First-principles data

interstitial H in amorphous InGaZnO4 of low density (5.24 g/cm³), 168-atom sample no. 3 by DD-PBE0 + transition-state theory with r2SCAN prefactors (remark: a learned potential made the glass; the activation energy is too high, to judge by measurements) -> log10 D (cm²/s) at 100 °C, q = +1 -18.7, log10 D (cm²/s) at 200 °C, q = +1 -15.3, log10 D (cm²/s) at 300 °C, q = +1 -13.0, log10 D (cm²/s) at 400 °C, q = +1 -11.4